r2SCAN+U+rVV10 gives BaMnBr4 in I41/amd a mean Bader charge on barium atoms of 1.59 e, a mean Bader charge on manganese atoms of 1.32 e and a mean Bader charge on bromine atoms of -0.73 e. r2SCAN gives Ba$_{2}$Pd$_{5}$Ga$_{4}$ in Fmmm, orthorhombic a mean Bader charge on barium atoms of 1.29 e, a mean Bader charge on palladium atoms of -0.69 e and a mean Bader charge on gallium atoms of 0.22 e. r2SCAN predicts that BaMnRhO$_{6}$ in P312, trigonal has a mean Bader charge on barium atoms of 1.71 e, a mean Bader charge on manganese atoms of 2.01 e, a mean Bader charge on rhodium atoms of 1.95 e and a mean Bader charge on oxygen atoms of -0.94 e. r2SCAN gives CeZn$_{2}$Ga$_{2}$ in I4/mmm, tetragonal a mean Bader charge on cerium atoms of 1.46 e, a mean Bader charge on zinc atoms of -0.39 e and a mean Bader charge on gallium atoms of -0.34 e. r2SCAN gives SrMg$_{2}$Rh in Cmcm, orthorhombic a mean Bader charge on strontium atoms of 1.25 e, a mean Bader charge on magnesium atoms of 1.08 e and a mean Bader charge on rhodium atoms of -3.40 e. r2SCAN gives Mn2Co2Al7 in C2/m a mean Bader charge on manganese atoms of -2.08 e, a mean Bader charge on cobalt atoms of -2.10 e and a mean Bader charge on aluminum atoms of 1.19 e. r2SCAN predicts that Ti3ZnIn in C2/m has a mean Bader charge on titanium atoms of 0.72 e, a mean Bader charge on zinc atoms of -1.00 e and a mean Bader charge on indium atoms of -1.17 e. r2SCAN gives Lu$_{3}$Al$_{2}$ in P4$_{2}$/mnm, tetragonal a mean Bader charge on lutetium atoms of 1.05 e and a mean Bader charge on aluminum atoms of -1.57 e. r2SCAN predicts that Ba$_{2}$CuZn$_{3}$Sn$_{4}$ in P$\bar{4}$m2, tetragonal has a mean Bader charge on barium atoms of 1.24 e, a mean Bader charge on copper atoms of -0.27 e, a mean Bader charge on zinc atoms of -0.12 e and a mean Bader charge on tin atoms of -0.46 e. r2SCAN gives Mg$_{14}$CuGa in P$\bar{6}$m2, hexagonal a mean Bader charge on copper atoms of -3.19 e and a mean Bader charge on gallium atoms of -2.79 e. r2SCAN predicts that Ca$_{2}$NiPd$_{4}$Ge$_{3}$ in P$\bar{4}$m2, tetragonal has a mean Bader charge on calcium atoms of 1.43 e, a mean Bader charge on nickel atoms of -0.04 e, a mean Bader charge on palladium atoms of -0.70 e and a mean Bader charge on germanium atoms of -0.01 e. r2SCAN+rVV10 predicts that Y3MgIn4Te8 in R-3m has a mean Bader charge on yttrium atoms of 1.82 e, a mean Bader charge on magnesium atoms of 1.63 e, a mean Bader charge on indium atoms of 0.59 e and a mean Bader charge on tellurium atoms of -1.18 e.